Simulation summary

borosilicate glass with an atomic ratio B:Si = 4:15 (modeled as Si30B8O72), reaction B-O + HCl → B-Cl + H-O of one molecule with one B-O bond, attack on B with 3 O ligands, at one bond of length 1.37 Å selected for a low TS, leaving O attached to 1 B and 1 Si at 130° relative to the bond | rev-vdW-DF2 on r2SCAN+rVV10 geometries (remark: not checked against measurements; the glass is a bond-switching model) | energy of the unreacted molecule adjacent to the bond vs. the isolated molecule and guest-free glass: -0.46 eV
amorphous silicon oxycarbide with 9% C and no H (modelled as Si42C10O64), reaction Si-O + HBr → Si-Br + H-O of one molecule with one Si-O bond, at one 1.66 Å bond picked as typical, with the attacked Si bonded to 3 O and 1 C, and the leaving O to 2 Si at an angle of 129° to the bond | rev-vdW-DF2 on r2SCAN+rVV10 geometries (remark: not checked against measurements; the glass is a bond-switching model) | energy of the unreacted molecule adjacent to the bond vs. the isolated molecule and guest-free glass: -0.37 eV
amorphous H12Si108 (a-Si:H, 10 at.% H), reaction Si-Si + H2S → Si-SH + H-Si of one molecule with one Si-Si bond, one 2.35 Å Si–Si′ bond selected for low TS energy, attacked Si with 4 Si nearest neighbors, leaving Si′ with 4, ∠Si–Si′–Si = 99°, 104°, 119° from this bond | PBE0-D3(BJ) on r2SCAN+rVV10 geometries (remark: not checked against measurements; a learned potential made the glass; some cells of the glass have a lower form) | energy of the unreacted molecule adjacent to the bond vs. the isolated molecule and guest-free glass: -0.58 eV
sp²-hybridized amorphous BN, reaction B-N + H2S → B-SH + H-N of one molecule with one B-N bond, one 1.48 Å bond screened for low saddle-point and product energies, nearest neighbours 3 N for the attacked B and 3 B for the leaving N, whose remaining bonds lie 102° and 143° from this one | PBE0-D3(BJ) on r2SCAN+rVV10 geometries (remark: not checked against measurements; the glass is a bond-switching model) | energy of the unreacted molecule adjacent to the bond vs. the isolated molecule and guest-free glass: -0.51 eV
GeS2 in the amorphous state, reaction Ge-S + HBr → Ge-Br + H-S of one molecule with one Ge-S bond, site selected as typical, Ge–S distance 2.22 Å, first shell of 4 S for the attacked Ge and 2 Ge for the leaving S, Ge–S–Ge = 106° | r2SCAN+rVV10 (remark: not checked against measurements; a learned potential made the glass) | energy of the unreacted molecule adjacent to the bond vs. the isolated molecule and guest-free glass: -0.34 eV
porous carbon-doped oxide (SiCOH) with a methyl-to-silicon ratio of 2:3 (Si27C18O45H54 supercell), reaction Si-CH3 + HBr → Si-Br + CH4 of one molecule with one Si-CH3 bond, single typical site: bond length 1.84 Å, Si under attack with 3 O and 1 C neighbors, departing C with 3 H and 1 Si neighbors and angles to the bond of 110°, 111° and 111° | r2SCAN on r2SCAN+rVV10 geometries (remark: not checked against measurements; the glass is a bond-switching model) | energy of the unreacted molecule adjacent to the bond vs. the isolated molecule and guest-free glass: -0.23 eV
La2O3 in the amorphous state, reaction La-O + H2O → La-OH + H-O of one molecule with one La-O bond, for one 2.45 Å bond chosen for a low-energy transition state, attacked La bonded to 6 O, leaving O bonded to 4 La at 91°, 102° and 152° to that bond | r2SCAN+rVV10 (remark: not checked against measurements; a learned potential made the glass; other bonds change too; the search is unsure in glasses with a metal) | energy of the unreacted molecule adjacent to the bond vs. the isolated molecule and guest-free glass: -1.50 eV
hydrogenated amorphous silicon carbide (SiC:H) with 42% H (modelled as Si40C44H60), reaction Si-C + HCl → Si-Cl + H-C of one molecule with one Si-C bond, at one 1.92 Å bond picked as typical, with the attacked Si bonded to 4 C, and the leaving C to 2 H and 2 Si at angles of 103°, 109° and 120° to the bond | r2SCAN on r2SCAN+rVV10 geometries (remark: not checked against measurements; the glass is a bond-switching model) | energy of the unreacted molecule adjacent to the bond vs. the isolated molecule and guest-free glass: 2.69 eV
amorphous La2Si2O7, reaction La-O + NH3 → La-NH2 + H-O of one molecule with one La-O bond, at one 2.43 Å bond picked as typical, with the attacked La bonded to 8 O, and the leaving O to 1 Si and 2 La at angles of 108° and 157° to the bond | PBE0-D3(BJ) on r2SCAN+rVV10 geometries (remark: not checked against measurements; a learned potential made the glass; other bonds change too; the search is unsure in glasses with a metal; includes a lasting rearrangement of the glass) | energy of the unreacted molecule adjacent to the bond vs. the isolated molecule and guest-free glass: 0.93 eV
amorphous Y2Si2O7, reaction Y-O + NH3 → Y-NH2 + H-O of one molecule with one Y-O bond, at one 2.37 Å bond picked as typical, with the attacked Y bonded to 7 O, and the leaving O to 1 Si and 2 Y at angles of 87° and 129° to the bond | rev-vdW-DF2 on r2SCAN+rVV10 geometries (remark: not checked against measurements; a learned potential made the glass; other bonds change too; the search is unsure in glasses with a metal) | energy of the unreacted molecule adjacent to the bond vs. the isolated molecule and guest-free glass: 1.87 eV
GeSe in the amorphous state, reaction Ge-Ge + HCl → Ge-Cl + H-Ge of one molecule with one Ge-Ge bond, chosen typical bond 2.5 Å, attacked Ge 3×Se + 1×Ge, leaving Ge 4×Ge at 82°, 107°, 112° to the bond | PBE0-D3(BJ) on r2SCAN+rVV10 geometries (remark: not checked against measurements; a learned potential made the glass) | energy of the unreacted molecule adjacent to the bond vs. the isolated molecule and guest-free glass: 0.48 eV
HfAl2O5 in the amorphous state, reaction Hf-O + NH3 → Hf-NH2 + H-O of one molecule with one Hf-O bond, attack at the Hf of one HfO7 unit, on a typical 2 Å bond whose leaving O is linked to 1 Al and 2 Hf at 103° and 121° to it | r2SCAN+rVV10 (remark: not checked against measurements; a learned potential made the glass; the search is unsure in glasses with a metal) | energy of the unreacted molecule adjacent to the bond vs. the isolated molecule and guest-free glass: 0.65 eV
a-SiOₓ (x = 1.75, Si40O70 model), reaction Si-Si + NH3 → Si-NH2 + H-Si of one molecule with one Si-Si bond, attack at Si bearing 3 O and 1 Si, leaving Si bearing 3 O and 1 Si at 107°, 110° and 112° to the reacting bond, one 2.37 Å bond chosen for low transition-state energy | PBE0-D3(BJ) on r2SCAN+rVV10 geometries (remark: not checked against measurements; the glass is a bond-switching model) | energy of the unreacted molecule adjacent to the bond vs. the isolated molecule and guest-free glass: -0.64 eV
InGaZnO4 in the amorphous state, reaction Zn-O + H2 → Zn-H + H-O of one molecule with one Zn-O bond, at a representative 1.99 Å Zn–O bond, attacked Zn coordinated by 4 O, leaving O by 3 Zn and 1 In at 107°, 108° and 126° to the bond | r2SCAN+rVV10 (remark: not checked against measurements; a learned potential made the glass; the search is unsure in glasses with a metal) | energy of the unreacted molecule adjacent to the bond vs. the isolated molecule and guest-free glass: 0.75 eV
amorphous SiOCN with 11% H (modelled as Si40O40N18C10H14), reaction Si-N + H2S → Si-SH + H-N of one molecule with one Si-N bond, at one 1.74 Å bond picked for a low transition state, with the attacked Si bonded to 1 O, 1 N and 2 C, and the leaving N to 1 H and 2 Si at angles of 113° and 121° to the bond | rev-vdW-DF2 on r2SCAN+rVV10 geometries (remark: not checked against measurements; the glass is a bond-switching model) | energy of the unreacted molecule adjacent to the bond vs. the isolated molecule and guest-free glass: -0.38 eV